First-principles data

crystal	case	method	remark	segregation energy from an interstitial site in bulk W (negative if bound) (most stable site) [eV]
H solute at the Σ5(210)[001] STGB in bcc W	solute coverage of one atom per 0.90 nm²	RPBE	the same calculation in r2SCAN missed its lab check	-0.97